Simulation summary

| crystal | space group | system | method | result |
|---|---|---|---|---|
| SnMoSe<sub>3</sub>Te | P3m1, trigonal | - | PBE+D3(BJ) | calculated bandgap 0.00 eV |
| L12 Fe<sub>3</sub>Ga | - | -2.4% uniaxial strain along [001], other dimensions held | PET-OMat-S (machine-learned potential) | strain-induced change in total energy 3.479 meV atom⁻¹; tension-positive uniaxial stress -3.924 GPa |
| Hf<sub>4</sub>GaN<sub>3</sub> | P6<sub>3</sub>/mmc, hexagonal | - | PET-OMat-S (machine-learned potential) | cell volume per atom 13.6 Å³ per atom |
| LuYGa<sub>2</sub>O<sub>6</sub> | Imm2, orthorhombic | - | r2SCAN | calculated bandgap 4.58 eV |